Computed values

* Sc4Ag2InAl (R-3m), (10-10) surface, 7.0 Å film: r2SCAN+D3(BJ)-ATM (remark: doubtful: it includes the strain energy of another functional's geometry) surface energy per unit area 1.59 J m⁻²
* Au3GeSb (P-1), (010) surface, 12.4 Å film: DFT-r2SCAN work function 4.70 eV
* YRh4Ge2 (P42/mnm, #136), (001) facet, slab thickness = 9.6 Å: HISS density of states within about 0.2 eV of the Fermi energy 0.617 states/eV per atom
* In8P7Sb (R3m), neutral In vacancy (site 1 of 8), 48-atom cell: DFT-r2SCAN mean outward relaxation of the nearest neighbours around the defect -0.086 Å, maximum change in position of a host atom 0.126 Å